{"compound": "rhombohedral PtCu₃O₆", "space_group": "R3", "method": "r2SCAN meta-GGA", "root mean square atomic displacement (Cu, ∥ c, 298 K) [angstrom]": 0.069, "rms displacement of Cu perpendicular to c at 298 K [angstrom]": 0.065, "root mean square atomic displacement (Pt, ∥ c, 298 K) [angstrom]": 0.057, "rms displacement of Pt perpendicular to c at 298 K [angstrom]": 0.055, "root mean square atomic displacement (O, ∥ c, 298 K) [angstrom]": 0.079, "rms displacement of O perpendicular to c at 298 K [angstrom]": 0.074}
{"compound": "β-TeO2", "space_group": "Pbca", "system": "interstitial Cu", "method": "r2SCAN+rVV10 with HSE06 band edges", "remark": "further charges may be stable", "classical barrier for nonradiative electron capture in the +2 charge state [eV]": 0.15}
{"compound": "monoclinic GaCuRbF₆", "space_group": "C2", "method": "r2SCAN meta-GGA", "square root of the per-axis mean-square displacement (MSD) of Rb at 0 K [angstrom]": 0.053, "square root of the per-axis mean-square displacement (MSD) of Cu at 0 K [angstrom]": 0.047, "square root of the per-axis mean-square displacement (MSD) of Ga at 0 K [angstrom]": 0.043, "square root of the per-axis mean-square displacement (MSD) of F at 0 K [angstrom]": 0.069}
{"compound": "rhombohedral Al₂Bi₂SrO₇", "space_group": "R32", "system": "for T = 300 K", "method": "r2SCAN meta-GGA", "phonon frequency at which cumulative κ_lat reaches 90% of the total [cm-1]": 218}
{"compound": "orthorhombic lead sulphide", "space_group": "Cmcm", "method": "HSE06 with spin–orbit coupling", "thermoelectric power of the undoped crystal at 600 K [μV/K]": -15}
{"compound": "orthorhombic AlFeO₃", "space_group": "Pna2₁", "method": "r2SCAN meta-GGA", "Curie temp. [K]": 330}
{"compound": "orthorhombic Co₃Ge", "space_group": "Cmcm", "method": "r2SCAN with spin–orbit coupling", "magnetocrystalline anisotropy K [MJ/m³]": 0.45, "magnetocrystalline energy [meV per magnetic atom]": 0.042, "μ₀H_K [T]": 1.0, "magnetic hardness parameter": 0.69, "theoretical (BH)_max [kJ/m³]": 236}
{"compound": "FeIn(AsO4)2", "space_group": "I-4m2", "method": "r2SCAN with spin–orbit coupling", "orbital magnetic moment of iron with spins along [110] [μB]": 0.017, "orbital moment of Fe for c-axis magnetisation [μB]": 0.016}
{"compound": "monoclinic HgKSbSe₃", "space_group": "P2₁/m", "method": "r2SCAN+rVV10", "principal EFG component Vzz at the Hg site [×10²¹ V/m²]": 15.2, "mercury electric field gradient (EFG) asymmetry parameter": 0.24}
{"compound": "Ni15RhAl4", "space_group": "P4/mmm", "method": "r2SCAN with spin–orbit coupling", "magnetocrystalline anisotropy K [MJ/m³]": -0.071, "magnetocrystalline energy [meV per magnetic atom]": -0.016}
{"compound": "cubic YbPo", "space_group": "Fm-3m", "method": "HSE06 with spin–orbit coupling", "intrinsic Seebeck coefficient at 300 K with DOS scattering [μV/K]": 280, "intrinsic Seebeck coefficient at 600 K with DOS scattering [μV/K]": 121, "intrinsic Seebeck coefficient at 900 K with DOS scattering [μV/K]": 44}
{"compound": "C18H20Au2N8", "space_group": "P-1", "system": "197Au Mössbauer spectrum", "method": "r2SCAN+rVV10", "quadrupolar splitting for Au [mm/s]": -9.69, "principal EFG component Vzz at the Au site [×10²¹ V/m²]": -91.3, "gold electric field gradient (EFG) asymmetry parameter": 0.07}